According to r²SCAN+D3(BJ)-ATM, MgZnO2 in C2/m, monoclinic (+3% axial strain in the [010] direction) has an energy difference ΔE with respect to the unstrained lattice of 6.858 meV per atom and an axial stress under uniaxial loading (tensile positive) of 7.515 GPa.
At the PET-MAD-S 1.6+D3(BJ) (machine-learned potential) level, Sc2AlN3 in C2/m (-4.5% uniaxial strain along [100]) shows an energy difference ΔE with respect to the unstrained lattice of 31.54 meV per atom and an axial stress under uniaxial loading (tensile positive) of -22.16 GPa.
According to PET-OMAD-S (machine-learned potential), BaYCu2O5 in P4/mmm (-1.5% biaxial strain in the (001) plane) has an energy difference ΔE with respect to the unstrained lattice of 5.906 meV per atom and a direction-averaged in-plane stress σip (positive for tension) of -5.277 GPa.
According to GFN1-xTB (tight binding), SnPbGe2Si16 in Pm, monoclinic (+4.5% (001) biaxial strain) has an energy difference ΔE with respect to the unstrained lattice of 36.15 meV per atom and a direction-averaged in-plane stress σip (positive for tension) of 4.857 GPa.
According to r²SCAN+rVV10, TlGaSeTe in R3m, rhombohedral (+3.6% shear deformation between [1-100] and [0001]) (remark: doubtful: it includes the strain energy of another functional's geometry) has an energy difference ΔE with respect to the unstrained lattice of 2.070 meV per atom.
At the PET-MAD-S 1.6 (machine-learned potential) level, Re in P63/mmc, hexagonal (+1% axial strain in the [0001] direction) shows an energy difference ΔE with respect to the unstrained lattice of 2.162 meV per atom and an axial stress under uniaxial loading (tensile positive) of 4.721 GPa.
According to r²SCAN+D3(BJ), In4GaAlP6 in Cm, monoclinic (+1.12% shear deformation between [001] and [010]) has an energy difference ΔE with respect to the unstrained lattice of 0.242 meV per atom and a shearing stress of 0.295 GPa.
At the PET-OMAD-S (machine-learned potential) level, In4GaSb5 in R3m, rhombohedral (-0.5% axial strain in the [11-20] direction) shows an energy difference ΔE with respect to the unstrained lattice of 0.132 meV per atom and an axial stress under uniaxial loading (tensile positive) of -0.267 GPa.
According to GGA-PBE, SrTiO3 in P4mm, tetragonal (biaxially strained by +1.6% in the (001) plane, cell otherwise fixed) (remark: doubtful: it includes the strain energy of another functional's geometry) has an energy difference ΔE with respect to the unstrained lattice of -6.346 meV per atom.
At the GGA-PBE level, TaVO5 in C2/m (+1% biaxial strain in the (001) plane) shows an energy difference ΔE with respect to the unstrained lattice of 1.593 meV per atom and a direction-averaged in-plane stress σip (positive for tension) of 1.703 GPa.
At the GGA-PBEsol level, tetragonal perovskite BaTiO3 (+0.5% axial strain in the [001] direction) shows an energy difference ΔE with respect to the unstrained lattice of 0.046 meV per atom and an axial stress under uniaxial loading (tensile positive) of 0.457 GPa.
At the GFN1-xTB (tight binding) level, WMoS2Se2 in P-6m2 (+2.4% biaxial strain in the (0001) plane) (remark: doubtful: it relaxed to a cell whose proportions differ from the given one's by over 8%) shows an energy difference ΔE with respect to the unstrained lattice of 12.14 meV per atom and a direction-averaged in-plane stress σip (positive for tension) of 4.291 GPa.
According to MACE-MPA-0 (machine-learned potential), RbAu in Pm-3m (-4.5% biaxial strain in the (001) plane) has an energy difference ΔE with respect to the unstrained lattice of 11.40 meV per atom and a direction-averaged in-plane stress σip (positive for tension) of -1.169 GPa.
According to MACE-MPA-0 (machine-learned potential), Pt3Cd3Sn2 in Pm, monoclinic (-3% (001) biaxial strain) has an energy difference ΔE with respect to the unstrained lattice of 10.01 meV per atom and a direction-averaged in-plane stress σip (positive for tension) of -2.612 GPa.
According to PET-OMAD-S (machine-learned potential), In5AlN6 in R3 (-3.6% biaxial strain in the (0001) plane, other dimensions held) has an energy difference ΔE with respect to the unstrained lattice of 42.39 meV per atom and a direction-averaged in-plane stress σip (positive for tension) of -13.93 GPa.
At the PW91 level, Sn3SiO8 in Cmmm, orthorhombic (+3% axial strain in the [001] direction) shows an energy difference ΔE with respect to the unstrained lattice of 9.422 meV per atom and an axial stress under uniaxial loading (tensile positive) of 8.418 GPa.
At the rigid-ion Morse (force field) level, Sr2ZrSnO6 in P4/m, tetragonal (biaxially strained by +2% in the (001) plane, cell otherwise fixed) shows an energy difference ΔE with respect to the unstrained lattice of 11.29 meV per atom and a direction-averaged in-plane stress σip (positive for tension) of 6.247 GPa.
At the GGA-PBE level, Ga3AlPSb3 in Cm, monoclinic (+2.4% shear deformation between [100] and [010]) shows an energy difference ΔE with respect to the unstrained lattice of 1.280 meV per atom and a shearing stress of 0.619 GPa.
At the PET-OMAD-S (machine-learned potential) level, Hf2Ti2C3N in R3m, rhombohedral (-1.6% axial strain in the [1-100] direction) shows an energy difference ΔE with respect to the unstrained lattice of 3.665 meV per atom and an axial stress under uniaxial loading (tensile positive) of -6.718 GPa.
According to PET-OMAD-S+D3(BJ) (machine-learned potential), MgCd2ZnSe4 in Amm2, orthorhombic (-2.4% axial strain in the [100] direction) has an energy difference ΔE with respect to the unstrained lattice of 2.179 meV per atom and an axial stress under uniaxial loading (tensile positive) of -1.156 GPa.
According to GGA-PBE, stannite-type Cu2ZnGeTe4 (+1% (100) biaxial strain) has an energy difference ΔE with respect to the unstrained lattice of 1.048 meV per atom and a direction-averaged in-plane stress σip (positive for tension) of 0.617 GPa.
At the PET-OMAD-S (machine-learned potential) level, Ga7AlP3As5 in Cm, monoclinic (+1.5% axial strain in the [001] direction) shows an energy difference ΔE with respect to the unstrained lattice of 1.601 meV per atom and an axial stress under uniaxial loading (tensile positive) of 1.568 GPa.
At the PET-MAD-S 1.6 (machine-learned potential) level, Al2NP in R3m, rhombohedral (biaxially strained by +1.5% in the (0001) plane, cell otherwise fixed) shows an energy difference ΔE with respect to the unstrained lattice of 5.473 meV per atom and a direction-averaged in-plane stress σip (positive for tension) of 3.759 GPa.
At the PBEsol+D3(BJ) level, Bi4AsO4I in C2/m (+0.75% uniaxial strain along [100]) shows an energy difference ΔE with respect to the unstrained lattice of 0.324 meV per atom and an axial stress under uniaxial loading (tensile positive) of 0.714 GPa.